Compound, Symmetry, Method, Remark, Mean electronic relative permittivity, Long-wavelength refractive index (mean over directions)
Mg3Zn3S2Se2Te2, P1, DFT (PBEsol), doubtful, 6.178, 2.486